Cr on Hf's site in monoclinic HfO2 [P21/c] (charge +1, spin 1/2, about C1 symmetry, nucleus: O with 1 Cr at 2.08 Å and 3 Hf at 2.17 to 2.44 Å, 2.08 Å from the atom with the most spin) was studied in PBEsol on HSE06 geometries, where its isotropic part of the ¹⁷O hyperfine tensor equals 1.80 MHz, its anisotropic ¹⁷O hyperfine coupling constant b (A∥ = a + 2b) equals 3.85 MHz, its nuclear quadrupole coupling constant of ¹⁷O equals -3.07 MHz and its net unpaired spin inside the atomic Voronoi polyhedron equals 0.005 electrons.
Within DD-PBE0 on HSE06 geometries, the (As$_\text{Si}$ + P$_\text{Si}$) complex in alpha-quartz silicon dioxide (charge -1, spin 1/2, about C1 symmetry, nucleus: O with 1 Si at 1.57 Å and 1 As at 1.93 Å, 1.93 Å from the atom with the most spin) (remark: this charge is never the stable one) is found to have an isotropic part of the ¹⁷O hyperfine tensor of -19.6 MHz, an anisotropic ¹⁷O hyperfine coupling constant b (A∥ = a + 2b) of -9.25 MHz, a nuclear quadrupole coupling constant of ¹⁷O of -3.38 MHz and a net unpaired spin inside the atomic Voronoi polyhedron of 0.063 electrons.